DFT results

Compound & Case & Method & Remark & In 3d5/2 core ionization energy (relative to the vacuum level of the surface with no adsorbate, calibrated using one experimental peak) [eV] \\
\hline
bare InP(110) surface & surface In atom (bonded to 3 P, and to N of the adsorbate; 0.3 Å below the adsorbate-free surface's top heavy atom) beside intact adsorbed SiMe3(NHSiMe3), adsorbate coverage of 0.68 per nm² & HSE06 ΔSCF on r2SCAN+rVV10 geometries & its lab check passed, but had no case like this; its calibration, in a metal, may not carry over & 449.34 \\